Computed values

When SiSeS in Ima2 is calculated with r2SCAN and r2SCAN+rVV10, the ε(0) is 5.5. We ran r2SCAN+rVV10 on Cs3InO3 in P21/c (300 K) and found that its a-axis κ_ph within one 100 nm crystallite is 0.63 W/mK, its b-axis κ_ph within one 100 nm crystallite is 0.63 W/mK and its κ_L along c in a single 100 nm grain is 0.69 W/mK.